Simulation summary

Task: estimate the HSE06 hybrid DFT result for the point defect Cdᵢ in diamond cubic elemental silicon (net spin 1 μB at charge +1 and 0 μB at charge 0, in a metastable form at charge +1) (remark: one charge is never the lowest (negative U); such values missed their lab check).
Answer: Franck–Condon relaxation energy in charge state +1 after a vertical transition from charge state 0 0.16 eV and Franck–Condon relaxation energy in charge state 0 after a vertical transition from charge state +1 0.55 eV

Q: What does HISS give for the point defect Br_O in monoclinic hafnium(IV) oxide (on the O site with 3 Hf neighbours at a mean 2.08 Å, net spin 1 μB at charge +4 and 0 μB at charge +3) (remark: it has rearranged away from the named sites; one charge is never the lowest (negative U); such values missed their lab check)?
A: The Franck–Condon relaxation energy in charge state +4 after a vertical transition from charge state +3 is 1.18 eV, the Huang-Rhys parameter for charge state +4, from the relaxed geometry of charge state +3 is 42, the ħΩ (charge +4, +4/+3 configuration coordinate) is 24 meV, the Franck–Condon relaxation energy in charge state +3 after a vertical transition from charge state +4 is 1.37 eV, the Huang-Rhys parameter for charge state +3, from the relaxed geometry of charge state +4 is 46 and the ħΩ (charge +3, +4/+3 configuration coordinate) is 25 meV.

Q: What does HSE06 hybrid DFT give for C on Si's site next to interstitial H in β-Si3N4 (space group P63/m) (net spin 1 μB at charge 0 and 0 μB at charge -1, in a metastable form at charge -1) (remark: one charge is never the lowest (negative U); it has rearranged away from the named sites; such values missed their lab check)?
A: The Franck–Condon relaxation energy in charge state 0 after a vertical transition from charge state -1 is 1.57 eV, the Huang-Rhys parameter for charge state 0, from the relaxed geometry of charge state -1 is 25, the ħΩ (charge 0, 0/-1 configuration coordinate) is 59 meV, the Franck–Condon relaxation energy in charge state -1 after a vertical transition from charge state 0 is 1.08 eV, the Huang-Rhys parameter for charge state -1, from the relaxed geometry of charge state 0 is 14 and the ħΩ (charge -1, 0/-1 configuration coordinate) is 71 meV.

Task: estimate the HSE06 hybrid DFT result for the point defect N_Ga in alpha-gallium mononitride (net spin 1 μB at charge +1 and 0 μB at charge 0) (remark: such values missed their lab check).
Answer: Franck–Condon relaxation energy in charge state +1 after a vertical transition from charge state 0 0.67 eV, Huang-Rhys parameter for charge state +1, from the relaxed geometry of charge state 0 16, ħΩ (charge +1, +1/0 configuration coordinate) 37 meV, Franck–Condon relaxation energy in charge state 0 after a vertical transition from charge state +1 0.60 eV, Huang-Rhys parameter for charge state 0, from the relaxed geometry of charge state +1 16 and ħΩ (charge 0, +1/0 configuration coordinate) 31 meV

Task: estimate the r2SCAN meta-GGA result for the point defect Pt_Ga in beta-gallium sesquioxide (on the Ga site with 6 O neighbours at a mean 2.00 Å, net spin 1 μB at charge 0 and 0 μB at charge -1) (remark: one charge would lose its carrier to a band; from an extrapolated curve; such values missed their lab check).
Answer: Franck–Condon relaxation energy in charge state -1 after a vertical transition from charge state 0 1.03 eV and Huang-Rhys parameter for charge state -1, from the relaxed geometry of charge state 0 29

Q: What does DD-r2SCAN give for the point defect Bᵢ in 4H-carborundum (net spin 0 μB at charge +3 and 1 μB at charge +2, in a metastable form at charge +2) (remark: such values missed their lab check)?
A: The Franck–Condon relaxation energy in charge state +3 after a vertical transition from charge state +2 is 0.96 eV.

Q: What does r2SCAN meta-GGA give for the point defect Ir_Si in α-quartz silicon(IV) oxide (space group P3₂21) (net spin 1 μB at charge -2 and 2 μB at charge -3, in a metastable form at charge -2) (remark: the spin is unsure; a lower electronic state was found; an unsure charge correction; such values missed their lab check)?
A: The Franck–Condon relaxation energy in charge state -2 after a vertical transition from charge state -3 is 1.22 eV, the Huang-Rhys parameter for charge state -2, from the relaxed geometry of charge state -3 is 48, the ħΩ (charge -2, -2/-3 configuration coordinate) is 20 meV, the Franck–Condon relaxation energy in charge state -3 after a vertical transition from charge state -2 is 1.52 eV, the Huang-Rhys parameter for charge state -3, from the relaxed geometry of charge state -2 is 50 and the ħΩ (charge -3, -2/-3 configuration coordinate) is 25 meV.

Q: What does HISS give for the point defect Re_Ga in indium gallium zinc oxide (space group P2/m) (with its cations ordered, net spin 2 μB at charge +2 and 3 μB at charge +1) (remark: such values missed their lab check)?
A: The Franck–Condon relaxation energy in charge state +2 after a vertical transition from charge state +1 is 1.57 eV, the Huang-Rhys parameter for charge state +2, from the relaxed geometry of charge state +1 is 48, the ħΩ (charge +2, +2/+1 configuration coordinate) is 30 meV, the ħΩ (charge +1, +2/+1 configuration coordinate) is 29 meV and the full width at half maximum of the emission band at 0 K for hole capture at charge +1 is 0.54 eV.